{"formula": "Ag3PO4", "sg": "P-43n", "xc": "DD-RSH-CAM", "theoretical electronic band gap from the dielectric-dependent range-separated hybrid DD-RSH-CAM [eV]": 3.15}
{"formula": "tetragonal HfMoN", "sg": "P4/nmm, No. 129", "case": "(001) facet, slab: large", "xc": "the study of adsorption in BEEF-vdW (on RPBE's structures)", "standard deviation of the hydrogen adsorption energy over the BEEF-vdW ensemble [eV]": 0.20}
{"formula": "monoclinic PrSeBr", "sg": "P2_1/c, No. 14", "xc": "DFT-HSE06", "remark": "4f levels left out", "theoretical direct band gap [eV]": 3.05, "theoretical electronic band gap E_g with SOC included [eV]": 2.96}
{"formula": "monoclinic InGa2As3", "sg": "Cc, No. 9", "case": "Hg_In center", "xc": "a hydrogen-like model (on r²SCAN+rVV10's band mass)", "remark": "a hydrogen-like estimate", "acceptor charge transition level referenced to the VBM [eV]": 0.02, "trap depth of the deepest defect level, relative to the nearest band edge [eV]": 0.02}
{"formula": "Sr16RhV7O32", "sg": "P4/mmm", "xc": "r²SCAN+U", "enthalpy of formation [eV atom⁻¹]": -2.94}
{"formula": "tetragonal Ba3Ho2O6", "sg": "I4/mmm, No. 139", "xc": "DFT-r2SCAN", "remark": "4f levels left out", "theoretical direct band gap [eV]": 2.99}
{"formula": "orthorhombic ZnSn2O5", "sg": "Cmcm, No. 63", "xc": "DFT-r2SCAN", "incompressibility [GPa]": 160}
{"formula": "monoclinic Li7VAs4", "sg": "C2/c, No. 15", "xc": "DFT-r2SCAN", "enthalpy of formation [eV atom⁻¹]": -0.77}
{"formula": "MnIr3", "sg": "I4/mmm", "xc": "DFT-r2SCAN", "root-mean-square Fermi speed ⟨v_F²⟩^(1/2) [10⁵ m/s]": 4.13, "plasma frequency along the a axis [eV]": 5.89, "intraband plasma frequency for b-axis polarisation [eV]": 5.89, "c-axis plasma frequency [eV]": 3.61}
{"formula": "tetragonal NaGaTe2", "sg": "I4/mcm, No. 140", "xc": "HSEsol", "mean atomic volume [Å3/atom]": 27.8}
{"formula": "rhombohedral Ho3ScO6", "sg": "R-3, No. 148", "xc": "the study of doping limits (r²SCAN, against HSE06's band edges)", "n-type dopability limit below the conduction-band minimum (CBM) [eV]": 0.04, "E_pin(p-type) − E_VBM [eV]": 0.67}
{"formula": "MgVO2", "sg": "I41/amd", "xc": "r²SCAN+U", "modulus of rigidity [GPa]": 118, "tensile modulus [GPa]": 290}
{"formula": "monoclinic Nb2Mo2C3", "sg": "C2/m, No. 12", "xc": "DFT-r2SCAN", "enthalpy of formation [eV atom⁻¹]": -0.39}
{"formula": "monoclinic Cd3Ta2O8", "sg": "C2/c, No. 15", "xc": "DFT-HSE06", "theoretical band gap [eV]": 4.11}
{"formula": "orthorhombic Hf4BeN2", "sg": "Cmcm, No. 63", "xc": "DFT-r2SCAN", "incompressibility [GPa]": 193}
{"formula": "meisserite (Na5UO2(HSO4)(SO4)3·H2O)", "xc": "r²SCAN+rVV10", "energy of the self-trapped electron level below the conduction band edge [eV]": 1.95, "stabilization energy due to electron self-trapping [eV]": 1.00}